[r²SCAN] SmPtSb (space group F-43m) (remark: 4f moments left out): net magnetic moment = 0.00 μB per atom
[r²SCAN] monoclinic La₂HgPdO₆ (lanthanum mercury palladium oxide) (space group P2₁/c, monoclinic): net magnetic moment = 0.00 μB per atom
[r²SCAN] trigonal RbTl₃V₂O₇ (rubidium thallium vanadium oxide) (space group P3m1, trigonal): net magnetic moment = 0.00 μB per atom
[r²SCAN+rVV10] Ruddlesden–Popper Cs₂SnI₂Cl₂ (space group I4/mmm, tetragonal): net magnetic moment = 0.00 μB per atom
[r²SCAN] rhombohedral Ni₃RhTe₈ (nickel rhodium telluride) (space group R-3, rhombohedral) (remark: the magnetic order is undecided): net magnetic moment = 0.08 μB per atom
[r²SCAN] hexagonal V₃AuC₂ (vanadium gold carbide) (space group P6₃/mmc, hexagonal): net magnetic moment = 0.00 μB per atom
[r²SCAN] tetragonal MgPH (space group P4/nmm, tetragonal): net magnetic moment = 0.00 μB per atom
[r²SCAN+rVV10] Cs5Y6CuSe6S6 (space group P321): net magnetic moment = 0.00 μB per atom
[r²SCAN+rVV10] Na2Mo6Se3S3 (space group P31m): net magnetic moment = 0.00 μB per atom
[r²SCAN] tetragonal Hf₃Pt₂CuIn₂Sb (space group I-4m2, tetragonal): net magnetic moment = 0.00 μB per atom
[r²SCAN+U+rVV10] monoclinic Cu₅Al₅GeO₁₂ (space group Pm, monoclinic): net magnetic moment = 0.00 μB per atom
[r²SCAN] monoclinic MgGa₂Te₄ (magnesium gallium telluride) (space group Pc, monoclinic): net magnetic moment = 0.00 μB per atom
[r²SCAN+rVV10] orthorhombic bismuth(V) fluoride (space group Pnma, orthorhombic): net magnetic moment = 0.00 μB per atom
[r²SCAN] cubic TiNiCuSn intermetallic (space group F-43m, cubic): net magnetic moment = 0.00 μB per atom
[r²SCAN] monoclinic InGa₃O₆ (indium gallium oxide) (space group Cm, monoclinic): net magnetic moment = 0.00 μB per atom
[r²SCAN] monoclinic Ni₈OSe₁₅ (space group Cm, monoclinic): net magnetic moment = 0.05 μB per atom
[r²SCAN] monoclinic Sc₃O₄F (space group C2/m, monoclinic): net magnetic moment = 0.00 μB per atom
[r²SCAN] orthorhombic GdLuScH₃O₃ (space group Imm2, orthorhombic): net magnetic moment = 0.00 μB per atom
[r²SCAN] orthorhombic Sc₃Ti₃N₅ (scandium titanium nitride) (space group Pmmm, orthorhombic): net magnetic moment = 0.00 μB per atom
[r²SCAN] triclinic CoAu₇As₁₆ (cobalt gold arsenide) (space group P1, triclinic): net magnetic moment = 0.00 μB per atom
[r²SCAN+U] SmVO3 (space group Pnma) (remark: 4f moments left out): net magnetic moment = 0.00 μB per atom
[r²SCAN+rVV10] wurtzite-derived beryllium silicon nitride: net magnetic moment = 0.00 μB per atom
[r²SCAN+rVV10] Pt12AlSn11Te12 (space group P1): net magnetic moment = 0.00 μB per atom
[r²SCAN] Mn3GaC2 (space group P63/mmc): net magnetic moment = 0.00 μB per atom